Simulation summary

Calculations on La2Rh2Pd (No. 71) with DFT-r2SCAN yield a 450 nm reflectance of 54 %, a 550 nm reflectance of 55 %, a 633 nm reflectance of 55 % and a 650 nm reflectance of 54 %.
With DFT-r2SCAN, we obtain for Sc4AsP2S (No. 10) a 11 component of the elastic stiffness tensor in Voigt notation of 191 GPa, a 12 component of the elastic stiffness tensor in Voigt notation of 49.9 GPa, a 13 component of the elastic stiffness tensor in Voigt notation of 60.7 GPa, a 22 component of the elastic stiffness tensor in Voigt notation of 190 GPa, a 23 component of the elastic stiffness tensor in Voigt notation of 61.7 GPa and a 33 component of the elastic stiffness tensor in Voigt notation of 178 GPa.